First-principles data

Formula  System  Functional  Remark  Reactive adsorption energy from the gas (negative if exothermic) [eV]
ZrCl4 adsorbed on the bare (111) surface of Si in a (2×2) adatom plus rest-atom reconstruction  coverage 0.65 per nm², reacted: split into ZrCl3 (on Si) and Cl (on Si), 1 Zr-Cl bond opened  rev-vdW-DF2//r2SCAN+rVV10  the same calculation in r2SCAN+rVV10 missed its lab check; other products may be lower  -1.47
Cl2 over fluorinated c-Y2O3(111) (bixbyite, 3.1 F_br per nm²)  coverage 0.52 per nm², reacted: split into Cl (on Y) and Cl (on O), 1 Cl-Cl bond opened  rev-vdW-DF2//r2SCAN+rVV10  not checked against measurements; other products may be lower  -1.86
otherwise bare (001) surface of tetragonal β-Mo2N-type W2N with adsorbed CF2  coverage 0.68 per nm², reacted: split into CF (on W) and F (on W), 1 C-F bond opened  vdW-DF2  the same calculation in r2SCAN+rVV10 missed its lab check; the surface is metastable, as it has a lower form; other products may be lower  -4.54
SiH2(NEt2)2 adsorbed on hydroxylated bixbyite In2O3(111), with 3.4 bridging OH per nm²  coverage 0.56 per nm², reacted: split into SiC8H21N2 (on O) and H (on O), 1 Si-H bond opened  RPBE-D3//r2SCAN+rVV10  not checked against measurements; electrons probably enter the slab's conduction band, so it's sensitive to the cell and method; other products may be lower  -2.39
Mg(η5-C5H5)2 on clean iridium (111)  coverage 0.98 per nm², reacted: split into MgC5H5 (on Ir) and C5H5 (on Ir), 5 Mg-C bonds opened  rev-vdW-DF2  the same calculation in r2SCAN+rVV10 missed its lab check; other products may be lower  -3.45
Ti(OiPr)4 adsorbed on Ge(100)-(2×1), with one OH and one H on each dimer, and every OH on the same side of the row  coverage 0.39 per nm², reacted: TiC12H29O5 (with OH from the surface, on Ge)  rev-vdW-DF2//r2SCAN+rVV10  not checked against measurements; other products may be lower  -1.05
SiMe3(NMe2) adsorbed on α-cristobalite SiO2(101) with 4.9 OCH3 per nm²  coverage 0.61 per nm², reacted: split into SiC3H9 (on O) and C3H9N (with CH3 from the surface, unbound), 1 Si-N bond opened  ωB97M-V//r2SCAN+rVV10  not checked against measurements; other products may be lower  -1.73
ClF3 on clean Pt(111)  coverage 0.94 per nm², reacted: split into FCl (on Pt) and 2 × F (on Pt), 2 Cl-F bonds opened  vdW-DF2  the same calculation in r2SCAN+rVV10 missed its lab check; other products may be lower  -3.33
ZrCl4 adsorbate on a clean amorphous HfO2 substrate  coverage 0.84 per nm², reacted: split into ZrCl3 (on Hf and O) and Cl (on Hf), 1 Zr-Cl bond opened  r2SCAN+rVV10  not checked against measurements; one small patch, and a learned potential made the glass; other products may be lower  -3.96
Ta(NMe2)5 adsorbed on bare NiSi(010), in the setting Pnma, whose b is the shortest axis  coverage 0.44 per nm², reacted: split into TaC8H24N4 (on Ni and Si) and C2H6N (on Ni and Si), 1 Ta-N bond opened  r2SCAN+rVV10  not checked against measurements; the thin slab distorts; the surface is metastable, as it has a lower form; other products may be lower  -2.92
HfCp(NMe2)3 adsorbed on bare GaN(10-10)  coverage 0.55 per nm², reacted: split into HfC9H17N2 (on Ga and N) and C2H6N (on Ga), 4 Hf-C and 1 Hf-N bonds opened  HSE06-D3//r2SCAN+rVV10  not checked against measurements; other products may be lower  -4.18
Sn(NMe2)4 adsorbed on hydroxylated rutile SnO2(110), with 4.7 terminal OH and 4.7 bridging OH per nm²  coverage 0.78 per nm², reacted: SnC8H25N4 (with H from the surface, on O)  HSE06-D3//r2SCAN+rVV10  not checked against measurements; depends on the slab's thickness; other products may be lower  -1.85
O2 adsorbed on bare WC(0001), ending in W  coverage 1.14 per nm², reacted: split into 2 × O (on W), 1 O-O bond opened  RPBE  the same calculation in r2SCAN+rVV10 missed its lab check; other products may be lower  -8.49
AlEt3 adsorbed on hydroxylated wurtzite ZnO(0001), with 5.6 bridging OH per nm²  coverage 0.92 per nm², reacted: split into AlC4H10 (on O) and C2H5 (on Zn), 1 Al-C bond opened  r2SCAN+rVV10  not checked against measurements; the slab has an unscreened polarization field; counts from the monomer, though the vapour can be largely dimers; other products may be lower  -3.62
SiMe3(NHSiMe3) adsorbed on fluorinated rutile TiO2(110), with 5.2 terminal F and 5.2 bridging F per nm²  coverage 0.87 per nm², reacted: Si2C6H19NF (with F from the surface, unbound), 1 Si-C bond opened and 1 C-N bond formed  r2SCAN+rVV10  not checked against measurements; electrons probably enter the slab's conduction band, so it's sensitive to the cell and method; depends on the slab's thickness; the surface is metastable, as it has a lower form; other products may be lower  -2.27
NH2 on chlorinated α-Al2O3(0001) exposing 5.1 terminal Cl and 5.1 bridging OH per 100 Å²  coverage 0.73 per nm², reacted: NH3 (with H from the surface, unbound)  RPBE-D3//r2SCAN+rVV10  not checked against measurements; other products may be lower  -1.55